First-principles data

monoclinic AuMnO$_3$(100) surface (P2$_1$/m), 17.8 Å slab
functional: DFT (r2SCAN)
remark: not the ground state
mean distance to the nearest neighbour: 1.901 Å
distance between the film's outermost nuclei: 16.15 Å
shortest distance between two atoms: 1.669 Å